Simulation summary

LAK ΔSCF on r2SCAN geometries predicts that an O atom (neighbours Zn at 2.03 Å (which has 4 O), In at 2.12 Å (6 O), In at 2.26 Å (6 O), In at 2.42 Å (5 O); 3.22 Å from the defect) at interstitial H (charge -1; as H on metal; nearest metals In at 1.8 Å, Zn at 1.9 Å, Zn at 2.1 Å, Zn at 2.3 Å and In at 3.2 Å) in a-InGaZnO4 (cooling rate 3 K/ps) (remark: not checked against measurements; a learned potential made the glass; usually not the lowest form at this charge; includes a lasting rearrangement of the glass; without the cell's charged background, about 0.2 eV higher per unit of positive charge) has a core-level O 1s binding-energy shift (relative to its element's mean in the defect-free film) of -0.19 eV. HSE06 ΔSCF on r2SCAN geometries predicts that an O atom (neighbours Ga at 1.87 Å (which has 5 O), Zn at 1.87 Å (3 O), Zn at 1.93 Å (4 O)) in Ga-Zn-O in the amorphous phase (Ga:Zn at. ratio 2:1) (defect-free, melt-quenched sample 2) (remark: not checked against measurements; a learned potential made the glass) has a core-level O 1s binding-energy shift (relative to its element's mean in the defect-free film) of -0.51 eV. r2SCAN ΔSCF predicts that an O atom (of a hydroxyl; neighbours In at 2.15 Å (which has 5 O), In at 2.20 Å (6 O), Zn at 2.27 Å (5 O); H at 0.973 Å; 0.97 Å from the defect) at interstitial H (charge +1; as a hydroxyl; nearest metals Zn at 2.3 Å, In at 2.4 Å, In at 2.5 Å, Zn at 2.6 Å and In at 3.0 Å) in amorphous In-Ga-Zn oxide (In:Ga:Zn = 5:1:6) (remark: a learned potential made the glass; without the cell's charged background, about 0.2 eV higher per unit of positive charge) has a core-level O 1s binding-energy shift (relative to its element's mean in the defect-free film) of 1.71 eV. r2SCAN ΔSCF on r2SCAN+rVV10 geometries gives an O atom (in C5H8O2; bonded to H and C) of reacted acetylacetone (enol) (turned into C6H11O2 (with CH3 from the slab, on Si)) on CH3-functionalized a-SiO2 with 4.1 Si-CH3 sites per nm² (coverage = 0.69/nm2) (remark: not checked against measurements; one small patch, and a learned potential made the glass; other products may be lower) a core-level O 1s binding-energy shift (relative to O bonded to H and C in gaseous Hacac) of -1.15 eV, an initial-state part of the O 1s shift (relative to O bonded to H and C in gaseous Hacac) of -1.02 eV and a final-state (screening) part of the O 1s shift (relative to O bonded to H and C in gaseous Hacac) of -0.13 eV. RPBE ΔSCF on r2SCAN+rVV10 geometries predicts that an O atom (bonded to 3 Ru of the surface) of adsorbed atomic O on Ru(0001)-(2×2) with 0.25 ML of O in hcp sites (coverage = 0.99/nm2) (remark: not checked against measurements; a bond of the surface opens) has a core-level O 1s binding-energy shift (relative to O bonded to 2 H in gaseous H2O, after adding the adsorbate-free surface's work function) of -4.70 eV. HSE06 ΔSCF on r2SCAN geometries gives an O atom (neighbours Zn at 2.00 Å (which has 4 O), Zn at 2.04 Å (4 O), Zn at 2.05 Å (4 O), In at 2.11 Å (4 O)) in amorphous In-Ga-Zn-O (In:Ga:Zn = 4:2:3) (defect-free, melt-quenched sample 4) (remark: not checked against measurements; a learned potential made the glass) a core-level O 1s binding-energy shift (relative to its element's mean in the defect-free film) of 0.22 eV. HSE06 ΔSCF gives an O atom (bonded to 1 Zn at 2.05 Å and 3 In at 2.05 to 2.13 Å; 3.8 Å into the amorphous In3GaZn2O8 from the interface) in a stack of a-HfO2 on a-In3GaZn2O8 (remark: atoms' shifts narrowly missed their lab check; one small model of the interface) a core-level O 1s binding-energy shift (relative to the mean line inside the amorphous In3GaZn2O8) of -0.48 eV. LAK ΔSCF on r2SCAN geometries gives an O atom (neighbours Ga at 1.85 Å (which has 4 O), Ga at 1.86 Å (4 O), In at 2.16 Å (5 O)) in amorphous In-Ga oxide (In:Ga = 1:5) (defect-free, quenched sample 2) (remark: not checked against measurements; a learned potential made the glass) a core-level O 1s binding-energy shift (relative to its element's mean in the defect-free film) of 0.09 eV. HSE06 ΔSCF on r2SCAN geometries gives an O atom (neighbours In at 2.13 Å (which has 6 O), In at 2.17 Å (5 O), In at 2.18 Å (5 O), In at 2.24 Å (5 O)) in In-Zn-O in the amorphous phase (In:Zn at. ratio 2:1) (defect-free, melt-quenched sample 2) (remark: not checked against measurements; a learned potential made the glass) a core-level O 1s binding-energy shift (relative to its element's mean in the defect-free film) of -0.09 eV. LAK ΔSCF on r2SCAN geometries gives an added O atom (bonded to 5 Ti at 2.10 to 2.24 Å; in the electrode's outer plane) at O on N's site (in the electrode's outer plane) in a stack of monoclinic HfO2(010) between TiN(001) electrodes with 3.7 more O per nm² (remark: atoms' shifts narrowly missed their lab check; one small model of the interface; the shift's zero is unsure by a few tenths of an eV) a core-level O 1s binding-energy shift (relative to the mean line 3 to 5.5 Å from the metal in the monoclinic HfO2(010) without the defect) of -0.23 eV. LAK ΔSCF on r2SCAN geometries predicts that an O atom (of a hydroxyl; neighbours Ga at 1.99 Å (which has 5 O), Zn at 2.01 Å (4 O), Zn at 2.18 Å (5 O); H at 0.979 Å; 0.98 Å from the defect) at interstitial H (charge +1; as a hydroxyl; nearest metals Zn at 2.4 Å, Ga at 2.5 Å, Zn at 2.7 Å, Zn at 2.7 Å and Zn at 2.7 Å) in amorphous In-Ga-Zn-O (In:Ga:Zn = 1:1:4) (remark: a learned potential made the glass; includes a lasting rearrangement of the glass; without the cell's charged background, about 0.2 eV higher per unit of positive charge) has a core-level O 1s binding-energy shift (relative to its element's mean in the defect-free film) of 1.63 eV. HSE06 ΔSCF on r2SCAN geometries gives the O atom (of those within 4 Å) whose 1s level changes most at an O vacancy (charge +2) in amorphous In-Ga-Zn-O (In:Ga:Zn = 1:4:1) (remark: not checked against measurements; a learned potential made the glass; without the cell's charged background, about 0.2 eV higher per unit of positive charge; some sites include a lasting rearrangement of the glass) a core-level O 1s binding-energy shift (relative to its element's mean in the defect-free film, mean over 8 sites) of 0.31 eV, a core-level O 1s binding-energy shift (relative to its element's mean in the defect-free film, lowest of 8 sites) of -0.68 eV and a core-level O 1s binding-energy shift (relative to its element's mean in the defect-free film, highest of 8 sites) of 1.28 eV. r2SCAN ΔSCF predicts that an O atom (neighbours Ga at 1.86 Å (which has 4 O), Zn at 2.04 Å (4 O), In at 2.13 Å (4 O), In at 2.46 Å (6 O); 2.4 Å from the defect) at an O vacancy holding one H (charge +1; as H on metal; the missing O was bonded to 1 In, 1 Ga and 2 Zn; nearest metals Zn at 2.0 Å, Zn at 2.0 Å, In at 2.2 Å, Ga at 2.5 Å and Zn at 3.4 Å) in amorphous In-Ga-Zn-O (In:Ga:Zn = 1:1:2) (remark: not checked against measurements; a learned potential made the glass; without the cell's charged background, about 0.2 eV higher per unit of positive charge) has a core-level O 1s binding-energy shift (relative to its element's mean in the defect-free film) of 0.53 eV. r2SCAN ΔSCF gives an O atom (neighbours Zn at 2.08 Å (which has 4 O), In at 2.14 Å (5 O), In at 2.15 Å (5 O), In at 2.28 Å (6 O); 2.69 Å from the defect) at an O vacancy (charge 0; the missing O was bonded to 2 In and 2 Zn; nearest metals In at 1.4 Å, Zn at 1.8 Å, Zn at 2.6 Å, In at 2.6 Å and Zn at 3.1 Å) in amorphous In-Ga-Zn-O (In:Ga:Zn = 5:1:3) (remark: not checked against measurements; a learned potential made the glass) a core-level O 1s binding-energy shift (relative to its element's mean in the defect-free film) of -0.27 eV. r2SCAN ΔSCF predicts that an O atom (of a hydroxyl; neighbours In at 2.16 Å (which has 6 O), In at 2.18 Å (5 O); H at 0.986 Å; 0.99 Å from the defect) at interstitial H (charge -1; as a hydroxyl; nearest metals In at 2.6 Å, In at 2.6 Å, Zn at 2.7 Å, In at 2.7 Å and In at 2.9 Å) in In-Zn-O in the amorphous phase (In:Zn at. ratio 1:1) (remark: a learned potential made the glass; it may ionize in a larger cell; metals trap two of the electrons, and in HSE06 such forms are almost never as stable as charge +1; without the cell's charged background, about 0.2 eV higher per unit of positive charge) has a core-level O 1s binding-energy shift (relative to its element's mean in the defect-free film) of 0.79 eV. LAK ΔSCF on r2SCAN geometries predicts that an O atom (neighbours Ga at 1.89 Å (which has 4 O), Ga at 1.92 Å (3 O), Ga at 1.98 Å (5 O); 2.08 Å from the defect) at an O vacancy holding one H (charge -1; as H on metal; the missing O was bonded to 3 Ga; nearest metals Ga at 1.4 Å, Zn at 2.0 Å, Ga at 2.3 Å, Zn at 3.0 Å and Ga at 3.2 Å) in amorphous In-Ga-Zn-O (In:Ga:Zn = 1:2:1) (remark: not checked against measurements; a learned potential made the glass; metals trap two of the electrons, and in HSE06 such forms are almost never as stable as charge +1; without the cell's charged background, about 0.2 eV higher per unit of positive charge) has a core-level O 1s binding-energy shift (relative to its element's mean in the defect-free film) of 0.31 eV.